InGaZnO4 (amorphous, low density, 4.75 g/cm³), O atom (neighbours Ga at 1.90 Å (which has 4 O), In at 2.02 Å (4 O), In at 2.07 Å (5 O)), quenched structure 8, no defects, broadening of 1 eV, energy axis shifted so the ZnO peak matches experiment; r2SCAN with half a core hole (remark: such values missed their lab check; a learned potential made the glass); leading-edge position of the O K-edge XAS at σ_abs = 0.25 Mb 531.85 eV; intensity-weighted mean energy of the O K-edge absorption (528–548 eV) 539.01 eV; position of the 1st of 4 absorption peaks at the O K edge 533.7 eV; O K-edge absorption peak energy (2nd of 4 peaks) 537.5 eV; oxygen K-edge NEXAFS peak position (3rd peak out of 4) 541.8 eV; O K-edge NEXAFS peak position (4th of 4) 544.4 eV